| crystal | case | method | remark | result |
|---|---|---|---|---|
| a proton bound to O at the 180° domain wall on (11-20) in R3c LiTaO3 | the Y wall, charge +1, defect at (0.25, 0.625, 0.875) of the non-polar parent's rhombohedral cell, one defect per 81 Å² of wall | r2SCAN+rVV10 | not checked against measurements; a deeper place may be missing; uncorrected for its images' field, which can attract the wall | binding energy to the wall (positive if they attract) 0.090 eV |
| Sr-for-Zr substitution at the (010)-plane 180° ferroelectric domain wall in o-phase (Pca2_1) ZrO₂ | tetragonal mode preserved across the wall, polar layers in registry, charge state -2, defect at (0, 0, 0) in the nonpolar parent cell, one defect per 54 Å² of wall | r2SCAN+rVV10 | not checked against measurements; the periodic cell distorts the wall's potential step; the wall slides freely from some places; uncorrected for its images' field, which can attract the wall | binding energy to the wall (positive if they attract) 0.183 eV |
| H⁺ attached to O at the 180° (010) DW in polar o-phase ZrO₂ (Pca2_1) | locally Pbca, tetragonal mode reversed, no shift of the polar layers, q = +1, 3-coordinate O site, defect at (0.25, 0.75, 0.25) in the nonpolar parent cell, 54 Å² of wall per defect | PBEsol on r2SCAN+rVV10 geometries | not checked against measurements; uncorrected for its images' field, which can attract the wall | binding energy to the wall (positive if they attract) 0.018 eV; size of its energy difference between the two domains 0.001 eV |
| La_Hf–V_O complex at the 180° (100) domain wall in orthorhombic Pca2_1 Hf₀.₅Zr₀.₅O₂ | tetragonal pattern inverted, polar layers in registry, alternating-layer cation order along c, q = +1, defect sites (0, 0, 0) and (-0.25, -0.25, 0.25) in the nonpolar reference cell, 3-coordinate O site, 1 complex per 51 Å² of DW | r2SCAN+rVV10 | not checked against measurements; a lower state, in which the wall leaves or distant rows reverse, isn't counted; the wall slides freely from some places; the wall is held partway through a step, so it depends on the defects' spacing; uncorrected for its images' field, which can attract the wall | binding energy to the wall (positive if they attract) 1.035 eV |
| C substituting for N at the 180° domain wall on (213̄0) in wurtzite AlN | IDB* with kinks every 2½ cells, wall stepping by motion of these kinks, +2% biaxial strain perpendicular to the polar axis, charge state -1, one defect per 82 Å² of wall area | r2SCAN+rVV10 | not checked against measurements; uncorrected for its images' field, which can attract the wall | binding energy to the wall (positive if they attract) 0.014 eV; size of its energy difference between the two domains 0.000 eV |
| a vacancy of O at the 180° domain wall on (100) in polar orthorhombic (Pca21) HfO2 | with the tetragonal pattern kept and the polar layers in register, charge +2, defect at (0.25, 0.25, 0.25) of the non-polar parent's cell, 4-fold O site, one defect per 51 Å² of wall | PBEsol on r2SCAN+rVV10 geometries | not checked against measurements; the fixed cell favours places midway through a step; uncorrected for its images' field, which can attract the wall | binding energy to the wall (positive if they attract) 0.274 eV |
| Si-for-Hf substitution at the (110)-plane 180° ferroelectric domain wall in o-phase (Pca2_1) HfO₂ | with the tetragonal pattern reversed and the polar layers in register, charge 0, defect at (0, 0, 0) of the non-polar parent's cell, one defect per 73 Å² of wall | r2SCAN on r2SCAN+rVV10 geometries | not checked against measurements; the wall is held partway through a step, so it depends on the defects' spacing | binding energy to the wall (positive if they attract) 0.421 eV |
| Fe in place of Ti paired with a vacancy of O at the head-to-tail 90° domain wall on (101) in tetragonal PbTiO3 | charge +1, defect at (0.5, 0.5, 0.5) and (0, 0.5, 0.5) of the non-polar parent's cell, one defect per 89 Å² of wall | r2SCAN on r2SCAN+rVV10 geometries | not checked against measurements; the periodic cell distorts the wall's potential step; uncorrected for its images' field, which can attract the wall | binding energy to the wall (positive if they attract) 0.130 eV; size of its energy difference between the two domains 0.136 eV |
| Y-for-Hf substitution at the (100)-plane 180° ferroelectric domain wall in o-phase (Pca2_1) HfO₂ | tetragonal mode preserved across the wall, polar layers in registry, charge state -1, defect at (0.5, 0, 0.5) in the nonpolar parent cell, one defect per 51 Å² of wall | PBEsol on r2SCAN+rVV10 geometries | not checked against measurements; the fixed cell favours places midway through a step; uncorrected for its images' field, which can attract the wall | binding energy to the wall (positive if they attract) 0.036 eV |
| Al substituting for Zn at the 180° domain wall on (101̄0) in wurtzite ZnO | IDB* zigzag inversion boundary, net charge +1 on the defect, defect density on the wall 1 per 201 Å² | HSE06 on r2SCAN+rVV10 geometries | not checked against measurements; uncorrected for its images' field, which can attract the wall | binding energy to the wall (positive if they attract) 0.117 eV; size of its energy difference between the two domains 0.003 eV |
| V in place of Nb at the 180° domain wall on (11-20) in R3c LiNbO3 | the Y wall, charge 0, defect at (0.5, 0.5, 0.5) of the non-polar parent's rhombohedral cell, one defect per 82 Å² of wall | r2SCAN+rVV10 | not checked against measurements | binding energy to the wall (positive if they attract) 0.003 eV; size of its energy difference between the two domains 0.000 eV |
| a vacancy of Pb paired with a vacancy of O at the head-to-tail 90° domain wall on (101) in tetragonal PbTiO3 | charge 0, defect at (0, 0, 0) and (-0.5, -0.5, 0) of the non-polar parent's cell, one defect per 89 Å² of wall | r2SCAN+rVV10 | not checked against measurements | binding energy to the wall (positive if they attract) 0.285 eV; size of its energy difference between the two domains 0.385 eV |